PBEsol (partly with r2SCAN force constants) + T-matrix and Boltzmann transport run on AlN, antimony substitutional on aluminum (SbAl), +2 charge state, 1 × 10²⁰ defects per cm³, excluding phonon scattering by free carriers (remark: the same calculation in r2SCAN missed its lab check on dopants that give free carriers; the defect's scattering is probably a little low) finished: lattice thermal conductivity at 300 K (perpendicular to c) = 117 W/(m K), lattice thermal conductivity at 300 K (along c) = 116 W/(m K)
HSE06 (partly with r2SCAN force constants) + T-matrix and Boltzmann transport run on 4H-SiC, oxygen substitutional on carbon (OC), 4H structure, h site of the C sublattice, defect charge +1, 1 unpaired e⁻, 1 × 10^20 defects per cm³, scattering by free carriers omitted, mean over directions (remark: the same calculation in r2SCAN missed its lab check on dopants that give free carriers; the defect's scattering is probably a little low; leaves out scattering by the defect's spin or reorientation; from a small supercell, whose images affect the defect strongly) finished: lattice thermal conductivity at 300 K (with only the defect's force-constant change) = 224 W/(m K)
HSE06 (partly with r2SCAN force constants) + T-matrix and Boltzmann transport run on α-Ga2O3 (R-3c), antimony substitutional on gallium (SbGa), direction-averaged, at a neutral defect density of 1e20 cm^-3 (remark: the same calculation in r2SCAN missed its lab check) finished: lattice thermal conductivity at 300 K (free paths limited by boundaries to 20 nm) = 5.13 W/(m K), lattice thermal conductivity at 300 K (free paths limited by boundaries to 100 nm) = 7.46 W/(m K), lattice thermal conductivity at 300 K (free paths limited by boundaries to 1000 nm) = 10.6 W/(m K)
r2SCAN + T-matrix and Boltzmann transport run on zinc-blende GaAs (F-43m), Sb on Ga's site, charge +1, 1 unpaired electron, no free-carrier scattering, 1e20 defects/cm³ (remark: this method missed its lab check on dopants that give free carriers; the defect's scattering is probably a little low; leaves out scattering by the defect's spin or reorientation) finished: lattice thermal conductivity at 300 K (free paths limited by boundaries to 20 nm) = 5.46 W/(m K), lattice thermal conductivity at 300 K (free paths limited by boundaries to 100 nm) = 9.87 W/(m K), lattice thermal conductivity at 300 K (free paths limited by boundaries to 1000 nm) = 14.5 W/(m K)